Calculated properties

formula, functional, largest atomic moment [μB], magnetisation [T], lead of parallel spins over the best other order [meV per magnetic atom]
dehydrated dioptase (copper(II) metasilicate), r2SCAN, 0.67, 0.00, -22